formula  symmetry  method  bulk elastic modulus [GPa]
HoReB4  Pbam  DFT (r2SCAN)  244
CaPdIn2  Cmcm  DFT (r2SCAN)  67
YCr4C4  I4/m  DFT (r2SCAN)  200
Nb2Ni5Pd  P21/m  DFT (r2SCAN)  225
RbZn3GaS5  P2221  DFT (r2SCAN)  56
La2MnTiO6  P21/c  r2SCAN+U  159
CrB-type YSi  -  r2SCAN+rVV10  95
Sm2YAu3Sb4  R-3m  DFT (r2SCAN)  73
KY2Zr3N6  P-3m1  r2SCAN+rVV10  163
La2NiHfO6  P21/c  DFT (r2SCAN)  162
Y4O5Te  P-3m1  DFT (r2SCAN)  127
CrC7O5NHF2  P-1  r2SCAN+rVV10  13
KBa3Sr4Ir4Ta4O24  P-42m  DFT (r2SCAN)  195
GaAlN2  I-42d  DFT (r2SCAN)  203
CoTiSbO6  Cmm2  r2SCAN+U  235
Hf9C8O2  R-3m  DFT-PBEsol  194
BaAg2Au3  P6/mmm  DFT (LDA)  106
Mg8ZnMo15O32  Cm  r2SCAN+U  156
NaTcO3  Pnma  DFT (r2SCAN)  147
Ba2ScRuAsO3  P4/nmm  r2SCAN+rVV10  100
LiLu2CuSe4  P21/c  DFT (r2SCAN)  59
Mg2As2O7  C2  DFT (r2SCAN)  116
Pa2CuAu3  Fmmm  DFT (r2SCAN)  135
Ca3PbSe4  I4/mmm  r2SCAN+rVV10  54
Sm5Ag11In4  I4/m  DFT (r2SCAN)  81
YbGa3  P63/mmc  DFT (r2SCAN)  54
Ta2W2C3  I4/mmm  DFT (r2SCAN)  326
HfGe7O16  P2  DFT (r2SCAN)  15
Mg3VS4  R-3m  r2SCAN+rVV10  87
LuScAs2  R-3m  DFT (r2SCAN)  89
Ba2ThN2  R-3m  r2SCAN+U  46
Gd6CrO12  R-3  DFT (r2SCAN)  148